PtMgLiSb (F-43m); DFT-PBEsol; electronic DOS in a window of about ±0.2 eV centered on the Fermi energy 0.123 states/eV per atom; modulus of rigidity (Hill average) 34.31 GPa; E_Hill 91.72 GPa; elastic stiffness constant C11 113.2 GPa; elastic stiffness constant C12 83.91 GPa; elastic stiffness constant C44 59.95 GPa
In5RhLu (P4/mmm), with the lattice vectors of ScRhIn5; DFT-PBEsol; electronic DOS in a window of about ±0.2 eV centered on the Fermi energy 0.310 states/eV per atom
Ni4ZnGaN2 (P-6m2); vdW-DF-cx; electronic DOS in a window of about ±0.2 eV centered on the Fermi energy 0.756 states/eV per atom
Ga4PAsSb2 (Cm), +6.75% [001]/[010] shear strain; DFT-PBEsol (remark: doubtful: the k-mesh, or the interpolation on it, may be too coarse); electronic DOS in a window of about ±0.2 eV centered on the Fermi energy 0.048 states/eV per atom
Ga2Au2CaSr (P-3m1); DFT-r2SCAN (remark: doubtful: the k-mesh, or the interpolation on it, may be too coarse); electronic DOS in a window of about ±0.2 eV centered on the Fermi energy 0.527 states/eV per atom
NiRu3W2 (Cm), +1.2% (100) biaxial strain; DFT-HSE06; electronic DOS in a window of about ±0.2 eV centered on the Fermi energy 0.727 states/eV per atom; strain-induced change in total energy 4.718 meV atom⁻¹; mean in-plane stress σ∥ (positive = tensile) 4.732 GPa
OsRb3S4 (I4/mmm); DFT (LDA); electronic DOS in a window of about ±0.2 eV centered on the Fermi energy 0.866 states/eV per atom; maximum spin magnetic moment on a single atom 0.000 Bohr magnetons
ZrPd2Sb (P63/mmc); AM05; electronic DOS in a window of about ±0.2 eV centered on the Fermi energy 0.627 states/eV per atom
CoRh2Mo (Cmcm); DFT-PBEsol; electronic DOS in a window of about ±0.2 eV centered on the Fermi energy 0.924 states/eV per atom; spin polarization near EF 5.67 %; maximum spin magnetic moment on a single atom 0.275 Bohr magnetons
Zr2V2B3 (C2/m), +2% biaxial strain in the (010) plane; OFR2; electronic DOS in a window of about ±0.2 eV centered on the Fermi energy 0.692 states/eV per atom
PdNi2CoIn2 (Cmmm), on the lattice of PdNi2AgIn2; DFT-r2SCAN; electronic DOS in a window of about ±0.2 eV centered on the Fermi energy 0.657 states/eV per atom; spin polarization near EF -37.97 %; maximum spin magnetic moment on a single atom 2.425 Bohr magnetons
AlTa2C MAX phase; HSE12s+SOC; electronic DOS in a window of about ±0.2 eV centered on the Fermi energy 0.313 states/eV per atom
Zn2Hg3Te5 (R-3m); DFT-PBEsol (remark: doubtful: the k-mesh, or the interpolation on it, may be too coarse); electronic DOS in a window of about ±0.2 eV centered on the Fermi energy 0.534 states/eV per atom
Ag5Mn (Cmmm); LAK; electronic DOS in a window of about ±0.2 eV centered on the Fermi energy 0.310 states/eV per atom; spin polarization near EF -15.20 %; maximum spin magnetic moment on a single atom 4.288 Bohr magnetons
IrLaAs (I41md), -1.5% [100] uniaxial strain; DFT-r2SCAN (remark: doubtful: the average over energy may be far from the value at the Fermi level itself, and can even change the other way); electronic DOS in a window of about ±0.2 eV centered on the Fermi energy 0.525 states/eV per atom
Al2NiSc (Cmcm), +3.6% [100] uniaxial strain; N12; electronic DOS in a window of about ±0.2 eV centered on the Fermi energy 0.502 states/eV per atom
U2Zr (P6/mmm); rMS-RPBEl; electronic DOS in a window of about ±0.2 eV centered on the Fermi energy 1.943 states/eV per atom; ⟨vF⟩ 2.094 10⁵ m/s
MgAgCu4Co2 (Pmm2), with the lattice vectors of Co2Cu4AgAl; DFT-PBEsol; electronic DOS in a window of about ±0.2 eV centered on the Fermi energy 0.854 states/eV per atom; spin polarization near EF -63.04 %; maximum spin magnetic moment on a single atom 1.402 Bohr magnetons
YRu3AlSn (P-6m2); DFT-PBEsol (remark: doubtful); electronic DOS in a window of about ±0.2 eV centered on the Fermi energy 1.243 states/eV per atom
ZnPbTi4N2 (P-6m2), +1.6% biaxial strain in the (0001) plane, other dimensions held; DFT-r2SCAN; electronic DOS in a window of about ±0.2 eV centered on the Fermi energy 0.584 states/eV per atom; strain-induced change in total energy 6.595 meV atom⁻¹; mean in-plane stress σ∥ (positive = tensile) 4.655 GPa
PdNiSi2 (P4mm); DFT-r2SCAN; electronic DOS in a window of about ±0.2 eV centered on the Fermi energy 0.267 states/eV per atom; ⟨vF⟩ 6.509 10⁵ m/s
RuGe2 (C2/m); DFT-PBEsol; electronic DOS in a window of about ±0.2 eV centered on the Fermi energy 0.237 states/eV per atom
Ni2PtRu6 (P-3m1), at 1.5 GPa; DFT-r2SCAN; electronic DOS in a window of about ±0.2 eV centered on the Fermi energy 1.220 states/eV per atom
Ge5Si4C (Imm2), +1% biaxial strain in the (001) plane, other dimensions held; DFT-PBEsol; electronic DOS in a window of about ±0.2 eV centered on the Fermi energy 0.129 states/eV per atom; strain-induced change in total energy 2.365 meV atom⁻¹; mean in-plane stress σ∥ (positive = tensile) 2.009 GPa
Pd5Sn2 (P4/mmm); DFT-r2SCAN; electronic DOS in a window of about ±0.2 eV centered on the Fermi energy 0.179 states/eV per atom; modulus of rigidity (Hill average) 53.47 GPa; E_Hill 143.2 GPa; elastic stiffness constant C11 196.7 GPa; elastic stiffness constant C12 119.3 GPa; elastic stiffness constant C13 128.6 GPa
GeSi6C (Amm2); optB88-vdW; electronic DOS in a window of about ±0.2 eV centered on the Fermi energy 0.077 states/eV per atom
CePt4In (F-43m), +1% biaxial strain in the (001) plane; DFT-HSE06; electronic DOS in a window of about ±0.2 eV centered on the Fermi energy 0.548 states/eV per atom; strain-induced change in total energy 2.715 meV atom⁻¹; mean in-plane stress σ∥ (positive = tensile) 2.294 GPa
IrBa2O6 (Fm-3m), +3% (110) biaxial strain; vdW-DF2; electronic DOS in a window of about ±0.2 eV centered on the Fermi energy 0.656 states/eV per atom
AlIrCa2O6 (C2/m); TPSS; electronic DOS in a window of about ±0.2 eV centered on the Fermi energy 0.631 states/eV per atom; maximum spin magnetic moment on a single atom 0.000 Bohr magnetons
Cu3V (Pm-3m); PBEsol+SOC; electronic DOS in a window of about ±0.2 eV centered on the Fermi energy 0.659 states/eV per atom; maximum spin magnetic moment on a single atom 2.090 Bohr magnetons; maximum absolute local orbital moment 0.012 Bohr magnetons
MoTi (Fd-3m); r²SCAN+SOC; electronic DOS in a window of about ±0.2 eV centered on the Fermi energy 1.509 states/eV per atom
Ga2RuZr6 (P-62m); SCAN; electronic DOS in a window of about ±0.2 eV centered on the Fermi energy 1.008 states/eV per atom